DFT results

Calculations on the reaction SiH(NMe2)3 → SiH(NMe2)2* + NMe2* (dissociative adsorption) on bare (0001) face of low quartz (SiO2) terminated by siloxane groups (1.44 nm² supercell) with HSE06-D3(BJ)//r²SCAN+rVV10 (remark: r2SCAN+rVV10 missed its lab check on barriers; may be largely strain) yield an E(TS) − E(adsorbed reactants) of 3.65 eV, a ΔETS (vs. separated reactants) of 3.02 eV and an overall energy barrier (largest rise from any state to a subsequent one) of 3.65 eV.